DFT results

## tetragonal PdNiGe₂ (P4mm), on the lattice of PdNiSi2
r²SCAN results
theoretical band gap: 0.0 eV

## orthorhombic ReHfSe₄ (Cmmm)
PBEsol results
theoretical band gap: 0.0 eV

## Mn8Ge (I4/mmm), +1.6% biaxial strain in the (001) plane
HSEsol results
theoretical band gap: 0.0 eV

## monoclinic Fe₄Ga₅Si₃ (C2)
r²SCAN results
theoretical band gap: 0.0 eV